First-principles data

Compound, Space group, System, Functional, Remark, Result
"dehydrated surface of amorphous SiO2 bearing strained, exposed Si centers and 1.4 free OH groups per square nanometer", -, "reaction [C6H5N]H* + MoO2Cl2 → [C6H5N]MoO2Cl* + HCl at a full inhibitor layer of aniline (bound by aniline → C6H6N* + H*; 1.4 per nm²), less one molecule per cell,, surface cell area 1.45 nm², p = 10 Pa", transition-state theory on rev-vdW-DF2//r²SCAN+rVV10, not checked against measurements; one patch of a glass that a learned potential made; the slab has a lower form; with estimated vibrations, "log₁₀ of the net reaction rate per surface site (s⁻¹) at 250 °C, side reactions ignored -7.4; log₁₀ of the net reaction rate per surface site (s⁻¹) at 400 °C, side reactions ignored -5.8; log₁₀ of the net reaction rate per surface site (s⁻¹) at 550 °C, side reactions ignored -4.8"
cubic RuSi, Pm-3m, "S at a vacancy trap on the Si sublattice, S coordinated by 8 Ru and 5 Si, vacancy formation energy included, S from H2S releasing H2, removed Si referenced to elemental Si", r²SCAN+rVV10 on rescaled r²SCAN geometries, not checked against measurements, dissolution energy neglecting zero-point vibrations 2.69 eV; ΔE_sol (with r2SCAN ZPE correction) 2.59 eV
"Si–C scission (cluster: SiF3-CH3, model for: low-k OSG, etchant: aq. OH⁻)", -, "6 extra explicit H2O, [etchant] = 1 M, associative pathway", PBE0-D3(BJ)/SMD//B3LYP-D4, this method missed its lab check; the change with temperature is unreliable, "log₁₀(k_TST/s⁻¹) per bond (80 °C, [etchant] = 1 M) -7.2"
gas-phase reaction AsI3 + NH3 → AsI2(NH2) + HI, -, -, ωB97M(2)//PBE0-D3(BJ), not checked against measurements; the saddle lies below the separated products; the barrier from the reactants' complex may be much higher, "apparent enthalpy barrier of the single step at 298 K, relative to infinitely separated reactants 55.7 kJ mol⁻¹"
the reaction Al(Me-amd)(CH3)* → Al(Me-amd)* + CH3* on Al-terminated RuAl(100), -, "Me-amd: N,N'-dimethylacetamidinate", r²SCAN+rVV10//rev-vdW-DF2, this method puts whole depositions too far uphill, Δ_rE for separately adsorbed species 0.57 eV
elementary step cyclo[CH2CH2CH2CH2CH2CH2CHCH]* → cyclo[CH2CH2CH2CHCH2CH2CHCH]* + H* on the Ru(0001) surface, -, -, rev-vdW-DF2, this method missed its lab check, E_a from the adsorbed reactant 0.77 eV; apparent activation energy relative to the gas-phase reactant -1.12 eV
low-density a-InGaZnO4 model with ρ = 5.53 g·cm⁻³, -, "O vacancy (charge +1; the missing O was bonded to 2 In, 1 Ga and 1 Zn; nearest metals Ga at 1.7 Å, Zn at 2.0 Å, In at 2.5 Å, In at 2.9 Å and Ga at 3.2 Å)", HSE06, not checked against measurements; a learned potential made the glass, ΔE vs. the mean of the q+1 and q−1 charge states (state q never stable if ΔE > 0) 0.79 eV
clean Si(100)-p(2×2) surface with asymmetric dimers, -, "C atom (bonded to 2 H, C and Al; C-C 1.52 Å, C-Al 2.03 Å) of intact adsorbed AlEt3, surface coverage 0.85 nm⁻²", PBEsol ΔSCF on r²SCAN+rVV10 geometries, "its lab check passed, but had no case like this; at best metastable, as a reacted form is lower", C 1s XPS peak position on a binding-energy scale zeroed at the adsorbate-free surface's vacuum level and calibrated with one measured line 288.10 eV
wurtzite Al0.67Sc0.33N with La on 16.7% of the cation sites, -, "(0001) film at -2% biaxial strain, one quasi-random Al24Sc16La8N48 cell", r²SCAN+rVV10, this method missed its lab check, electronic dielectric constant in the basal plane 5.86; high-frequency relative permittivity ε_∞ along c 5.97
rutile SnO2, P42/mnm, "tin vacancy, charge -1, spin 1/2, about C1 symmetry, nucleus: O with 1 O at 1.31 Å and 1 Sn at 2.39 Å, part of the defect and with the most spin", HSE06, the state is in doubt, local p-channel spin population (PAW-sphere projection) 0.509 electrons
H2* on the Mo/N-terminated β-Mo2N(001) surface, -, -, RPBE//rev-vdW-DF2, the same calculation in rev-vdW-DF2 missed its lab check on binding energies, adsorption free energy in the harmonic approximation at 200 °C and 10 Pa 0.71 eV; adsorption free energy in the harmonic approximation at 300 °C and 10 Pa 0.91 eV; adsorption free energy in the harmonic approximation at 400 °C and 10 Pa 1.12 eV
freestanding 2H-MoTe2 monolayer with one Te vacancy, -, -, dielectric-dependent range-separated hybrid r²SCAN, the defect holds the carrier little better than the perfect sheet does; such values missed their lab check, E(−/2−) - E_VBM 2.09 eV; E_CBM - E(−/2−) -0.19 eV; vacuum-referenced (-1/-2) charge transition level -3.31 eV
m-ZrO2, -, carbon dopant on a zirconium site, r²SCAN, this charge state isn't settled, Bader charge of the C atom in charge state +4 2.33 e; Bader charge of the C atom in charge state +1 2.36 e
Si in place of Ga at the 180° domain wall on (21-30) in wurtzite GaN, -, "an IDB* with a kink every 2½ cells, whose step moves those kinks, charge +1, one defect per 87 Å² of wall", r²SCAN+rVV10, not checked against measurements, "ΔE‡ for motion of the undefected domain wall, same area of wall 1.138 eV"
"β-Si3N4(0001) (OH: 6.0 nm⁻², NH: 6.0 nm⁻²)", -, "etch step (*N)2(*NH)SiF + H2O(g) → (*N)(*NH)SiF(OH) + *NH (H2O breaking the Si-N back bond (to *N)), lateral cell size: 1.50 nm²", r²SCAN+rVV10, "one edge is a state of the slab's back; the surface is metastable, as it has a lower form", "highest occupied orbital energy of the initial slab on the absolute vacuum scale -6.56 eV; slab conduction band minimum (CBM) including surface states, relative to vacuum, before reaction -1.94 eV"
Li/In co-substituted wurtzite ZnO with cation-site fractions of 4.17% Li and 4.17% In, -, "0 GPa, Zn44Li2In2O48 quasirandom supercell, single configuration", r²SCAN+rVV10, -, mean q_B(Zn) 1.29 e; mean q_B(Li) 0.89 e; mean q_B(In) 1.83 e; mean q_B(O) -1.29 e